Simulation summary

When monoclinic ordered In0.5Al0.5Te [Cm, #8] is calculated with r2SCAN+rVV10, the hole mass (harmonic mean over directions) is 0.395 m_e.
We ran DFT-PBEsol on BaMg3Se4 [Pm-3m] and found that its hole mass (harmonic mean over directions) is 0.300 m_e, its shear modulus (Hill average) is 31.03 GPa, its Young's modulus (Hill average) is 77.89 GPa, its highest zone-centre vibration of the computed cell is 237.2 cm⁻¹, its Poisson's ratio (Hill average) is 0.255 and its longitudinal speed of sound in a polycrystal is 4.671 km/s.
We ran DFT-PBEsol on tetragonal ZnCdMg2S4 [P-42m, #111] and found that its hole mass (harmonic mean over directions) is 0.497 m_e, its shear modulus (Hill average) is 20.80 GPa, its Young's modulus (Hill average) is 56.26 GPa, its highest zone-centre vibration of the computed cell is 348.3 cm⁻¹, its energy of mixing from Mg3ZnS4 and Cd3ZnS4 in the P-43m structure is -0.659 meV/atom and its Poisson's ratio (Hill average) is 0.353.
We ran DFT-r2SCAN on Ba2CN2Cl2 [C2/m] (remark: doubtful) and found that its hole mass (harmonic mean over directions) is 5.991 m_e.
When monoclinic LaHSe2 [P21/m, #11] is calculated with PBEsol+D3(BJ) (remark: doubtful), the hole mass (harmonic mean over directions) is 0.565 m_e.
When trigonal RuHfI6 [P-31m, #162] is calculated with rVV10 (remark: doubtful), the hole mass (harmonic mean over directions) is 6.737 m_e.
We ran r2SCAN+SOC on orthorhombic ordered Ta0.5Nb0.5N [Pmm2, #25] (remark: doubtful) and found that its hole mass (harmonic mean over directions) is 0.166 m_e.
When cubic SnCdCs2Cl6 [Fm-3m, #225] is calculated with DFT-r2SCAN, the hole mass (harmonic mean over directions) is 0.606 m_e.